Calculated properties

We ran r²SCAN with broken-symmetry determinants on the neutral OV center in 3C-SiC with three Ge cap atoms under (+1, +1, +1.2)% strain and found that its E(S=0) − E(S=1) is 0.20 eV.
When Rh<sub>3</sub>Ru<sub>3</sub>Na<sub>2</sub>P<sub>5</sub> in #119 is calculated with r²SCAN+rVV10, the V/N is 15 Å³/atom.